Simulation summary

| Crystal | System | Method | Remark | Result |
|---|---|---|---|---|
| Si(100)-2×1 with the dangling bond of every dimer atom saturated by one F | etch step (*Ge)(*Si)SiF2 + HF(g) → (*Ge)SiF3 + *SiH (HF breaking the Si-Si back bond; once the site has reacted with 1 F2; Ge in place of one of the site's Si neighbours), simulation cell of 1.18 nm² | HSE06-D3(BJ)//r2SCAN+rVV10 | its k-points omit Γ, so the gap may be too wide | calculated initial thin-slab band gap including surface states 1.91 eV; vacuum-aligned HOMO level of the starting slab -7.09 eV; E_LUMO − E_vac of the slab before reaction -5.18 eV; calculated Eg of the thin slab at the TS, surface states included 1.67 eV; calculated Eg of the thin slab with adsorbed products, surface states included 2.03 eV |
| hydroxylated (101) face of α-cristobalite (SiO₂) bearing 4.9 Q³ silanols per nm² | etch step (*O)3Si(CH3) + H2O(g) → (*O)3Si(OH) + CH4(g) (H2O replacing CH3), simulation cell of 1.63 nm² | HSE06-D3(BJ)//r2SCAN+rVV10 | - | calculated initial thin-slab band gap including surface states 7.57 eV; vacuum-aligned HOMO level of the starting slab -8.83 eV; E_LUMO − E_vac of the slab before reaction -1.27 eV; calculated Eg of the thin slab at the TS, surface states included 6.63 eV; calculated gap between the highest occupied and lowest unoccupied levels of the thin slab, surface states included, after the step and loss of any gaseous product 7.76 eV; E_HOMO of the reacted slab (E_vac = 0, any gas product removed) -9.20 eV |
| amorphous Si₃N₄ with 4.3 × 10¹⁴ F/cm² and 4.3 × 10¹⁴ NH/cm² | etch step (*N)3SiF + H2O(g) → (*N)2SiF(OH) + *NH (H2O breaking the Si-N back bond), attack on the 1.80 Å bond of the Si with pre-reaction bonds to F (1.58 Å) and N (1.73, 1.77, 1.80 Å), in a cell of 1.16 nm² | HSE06-D3(BJ)//r2SCAN+rVV10 | one patch of a glass that a learned potential made; one site of one small amorphous model; the surface is metastable, as it has a lower form | calculated initial thin-slab band gap including surface states 4.97 eV; vacuum-aligned HOMO level of the starting slab -6.93 eV; E_LUMO − E_vac of the slab before reaction -1.96 eV; calculated Eg of the thin slab at the TS, surface states included 5.07 eV |
| (100)-oriented germanium with a bare surface of tilted dimers in p(2×2) periodicity | etch step Br2(g) → 2 Br (each on 1 Ge) (Br2 breaking its Br-Br bond), simulation cell of 1.28 nm² | HSE06-D3(BJ)//r2SCAN+rVV10 | its k-points omit Γ, so the gap may be too wide | calculated initial thin-slab band gap including surface states 0.75 eV; vacuum-aligned HOMO level of the starting slab -5.09 eV; E_LUMO − E_vac of the slab before reaction -4.34 eV; calculated Eg of the thin slab with adsorbed products, surface states included 0.84 eV |